crystal; space group; system; functional; remark; result
tetragonal SrMnNiGe2; #119; -; PET-OMat-S (machine-learned potential); -; enthalpy of formation -0.41 eV/atom
Zr2Ti2Nb2Ni9; P1; -; HSE06; -; DOS within ~0.4 eV of EF 0.633 states/eV per atom
rhombohedral V7Fe6(10-11) surface; #166; thickness t = 4.0 Å; PBEsol+SOC; doubtful; "DOS within ~0.2 eV of EF 1.493 states/eV per atom; maximum local spin moment 2.211 Bohr magnetons; largest absolute orbital contribution to an atom's magnetic moment 0.067 Bohr magnetons"
hexagonal BaRuO3 (barium ruthenium trioxide); #186; iron incorporated on the ruthenium sublattice, Fe doping level: 25%; PBEsol+SOC; -; "total spin moment per cell 3.781 Bohr magnetons; maximum local spin moment 1.504 Bohr magnetons; largest absolute orbital contribution to an atom's magnetic moment 0.155 Bohr magnetons"
rhombohedral Sc2PBi; #166; neutral hydrogen interstitial, periodic cell with 28 atoms; GGA-PBEsol; -; DOS within ~0.4 eV of EF 0.506 states/eV per atom
triclinic Mg9LaRh3; #2; neutral rhodium vacancy (next to 10 Mg), 26 atoms per supercell, pure elements as reference; HSE06; doubtful: it includes the strain energy of another functional's geometry; formation energy E_f 2.19 eV
tetragonal MgPd4Ag4; #139; -; r²SCAN; -; volume per atom 16.1 Å3/atom
cubic Fr2AgInCl6; #225; lead incorporated on the indium sublattice, 1 out of 4; r²SCAN+rVV10; doubtful; "total spin moment per cell 0.250 Bohr magnetons; maximum local spin moment 0.028 Bohr magnetons"
Cs4KH5; R-3m; (11-20) surface, 4.3 Å film; N12-SX; -; electron affinity (EA) 0.75 eV
hexagonal Ga4Se3S; #187; cadmium incorporated on the gallium sublattice (site 2 of 4), Cd doping level: 12.5%; PBEsol+D3(BJ); doubtful; "total spin moment per cell 0.208 Bohr magnetons; maximum local spin moment 0.044 Bohr magnetons"
tetragonal W2Si; #140; -; r²SCAN; -; "unit-cell edge length a 5.945 angstrom; c lattice constant 4.893 angstrom"
BeGaAlSe4; I-4; In substituting for Al, 1 in 8; r²SCANh; -; "calculated largest energy gap near the Fermi level 2.736 eV; calculated energy gap between occupied and unoccupied states 2.736 eV"
RhAuCu2; P4/mmm; neutral Rh-on-Au antisite, 32-atom cell, from the pure elements; SG4; doubtful: it includes the strain energy of another functional's geometry; formation energy E_f 0.72 eV
cubic Ti2Ni; #227; arsenic incorporated on the nickel sublattice, 1 out of 8; rev-vdW-DF2; doubtful: it includes the strain energy of another functional's geometry; substitution energy -1.04 eV
HfAu2Zn; -; (110) thin film, approx. thickness 9 Å, Sc instead of the outermost Hf; GGA-PBEsol; doubtful; DOS within ~0.2 eV of EF 0.579 states/eV per atom
Pd3CuGa2; P4/mmm; -; HISS; -; DOS within ~0.4 eV of EF 0.263 states/eV per atom